Within DFT-r2SCAN, GaCo2Ca in R-3m is found to have a unscreened plasma energy of free electrons of 4.74 eV, a least unscreened plasma energy over polarisations of 1.00 eV, a lowest plasmon of 12.72 eV, a plasmonic quality −ε1/ε2 at 633 nm of 0.20, a sunlight absorbed by an opaque piece of 45 % and a daylight through a 10 nm film of 35 %.